Simulation summary

When ZrSnS₂Se₂ (space group No. 10) is calculated with PBE+D3(BJ), the mean atomic volume is 24 Å^3/atom.
When a neutral platinum-site vacancy (VPt) in Fe₆PtNi (space group No. 225) (relative to the pure elements, supercell of 32 atoms) is calculated with GGA-PBE, the defect formation enthalpy ΔHf is 2.7 eV.